Simulation summary

According to r2SCAN+rVV10, a wurtzite-type AlN(0001) capacitor with Ni-terminated NiSi2(001) electrodes at zero bias (8 cation planes thick, fluorite-type NiSi2 strained to fit the film, abrupt single-domain model, at the interface that the polarization points toward) (remark: not checked against measurements; an electrode reconstructed) has a number of contacts per unit area between film N and electrode Ni atoms of 4.0 per nm², a min. contact length (film N to electrode Ni) of 2.20 angstrom, a mean contact distance d(N_film–Ni_electrode) of 2.23 angstrom, a number of contacts per unit area between film Al and electrode Ni atoms of 20.0 per nm², a min. contact length (film Al to electrode Ni) of 2.34 angstrom and a mean contact distance d(Al_film–Ni_electrode) of 2.55 angstrom.